When interstitial C near the interface of HfO2/SiO2 on Si(001) (model 2) (0.1 Å into the amorphous SiO2 from interface 3, the second interface of SiO2 with HfO2, bonded to 2 O + 1 Si at charge +2, bonded to 1 Hf + 1 O + 1 Si at charge -1) is calculated with TASK (remark: one site in one model; shallow levels aren't counted; includes a wider rearrangement of the stack), the stable charge state at the Si VBM is 2 e and the q(E_F = E_C), Si is -1 e. We ran HSE on B_Si near the SiO2/Si(001) interface (z = 0.6 Å into Si, with z = 0 at interface 1) (remark: one site in one model; shallow levels aren't counted) and found that its stable charge state at the Si VBM is 0.00 e and its q(E_F = E_C), Si is -1 e. We ran HISS on interstitial hydrogen near the interfaces of a ZrO2/SiO2 bilayer dielectric on Si(001) (1.3 Å into the amorphous SiO2 from interface 1, the upper (001) face of Si against SiO2, bonded to 1 O at charge +1, bonded to 1 Si at charge -1) (remark: one site in one model; shallow levels aren't counted; its rebonding leaves an atom further out short of a bond; its depth differs with its charge) and found that its stable charge state at the Si VBM is 1 e and its q(E_F = E_C), Si is -1 e. We ran HISS on an O vacancy near the interface of HfO2 on Si(001) (6.5 Å into the amorphous HfO2 from interface 1, the upper (001) face of Si against HfO2) (remark: one site in one model; shallow levels aren't counted; a lower structure may be missing) and found that its stable charge state at the Si VBM is 2 e and its q(E_F = E_C), Si is 1 e.